Computed values

tetragonal CoPb2 [I4/mcm, No. 140] by r²SCAN => largest atomic moment 1.73 μB, magnetisation 0.00 T, size of the spin polarisation at Fermi level 0.00 %, lead of parallel spins over the best other order -28 meV per magnetic atom
tetragonal LaYMn4Si4 [P4/mmm, No. 123] by r²SCAN => largest atomic moment 3.40 μB, magnetisation 0.00 T, size of the spin polarisation at Fermi level 0.00 %, lead of parallel spins over the best other order -106 meV per magnetic atom